DFT results

Crystal & Symmetry & Case & Method & Result \\
\hline
Sr2Ni(SeO3)3 & P-1 & (010) surface, ending in O over SrSe & r²SCAN+U & calculated forbidden gap width at the crystal surface 3.61 eV \\
CaLaCrWO6 & Pc & (010) surface, ending in 2 O over Ca, from the bulk band edges & r²SCAN+U & electron affinity 2.9 eV \\
delafossite AgFeO2(11-20) & No. 166 & terminated by AgFeO2 over AgFeO2 & r²SCAN+U & outward relaxation of surface O atoms relative to the slab center -0.01 Å; outward relaxation of surface Fe atoms relative to the slab center -0.21 Å; outward relaxation of surface Ag atoms relative to the slab center -0.07 Å \\
Ti0.519Hf0.481Se2 & No. 164 & random solid solution & hybrid DFT (HSE06) & calculated Eg 0.6 eV \\